Computed values

We ran r2SCAN+rVV10 on melt-quenched amorphous silicon aluminum boron oxynitride (Al/(Si+Al+B) = 0.18, B/(Si+Al+B) = 0.17, N/(N+O) = 0.64) (remark: a learned potential made the glass) and found that its vL is 9.04 km s⁻¹ and its transverse acoustic velocity is 5.19 km s⁻¹.
When melt-quenched amorphous hafnium aluminum oxynitride (Al/(Hf+Al) = 0.41, N/(N+O) = 0.42) is calculated with r2SCAN+rVV10 (remark: a learned potential made the glass; this method failed its lab check; its conductivities tend to be low), the 100 K thermal conductivity by the Allen-Feldman (AF) method is 0.347 W/(m·K), the 150 K thermal conductivity by the Allen-Feldman (AF) method is 0.493 W/(m·K), the 200 K thermal conductivity by the Allen-Feldman (AF) method is 0.612 W/(m·K), the 250 K thermal conductivity by the Allen-Feldman (AF) method is 0.704 W/(m·K), the 400 K thermal conductivity by the Allen-Feldman (AF) method is 0.862 W/(m·K) and the 500 K thermal conductivity by the Allen-Feldman (AF) method is 0.914 W/(m·K).